optB88-vdW//r²SCAN+rVV10 run on amorphous SiO2 with 4.1×10¹⁴ OH/cm², reaction O-H* + CoCp2 → O-Co(C5H5)* + CpH (CoCp2 = bis(cyclopentadienyl)cobalt) at a full inhibitor layer of acetic acid (bound by AcOH + OH* → C2H3O2* + H2O; 3.4 per nm²), less one molecule per cell,, 1.45 nm² cell (remark: not checked against measurements; one patch of a glass that a learned potential made; the slab has a lower form) finished: ΔE‡ relative to the separated reactants = 0.69 eV, reaction barrier from the adsorbed state = 1.53 eV, inhibitor-induced shift in transition-state energy (inhibited minus uninhibited surface, each at its best site) = 0.95 eV, ΔEr for forming the adsorbed products from the non-interacting reactants = -0.29 eV